First-principles data

Q: What does DFT (r2SCAN) give for Mo solute atom at the [1-10]-axis Σ11 symmetric tilt CSL boundary on the (113) plane of fcc Ir (substituting on the most compressed Ir site, one solute atom per 0.86 nm²) (remark: this method missed its lab check)?
A: The segregation energy ΔE_seg from a bulk Ir substitutional site (negative if bound) is 0.05 eV.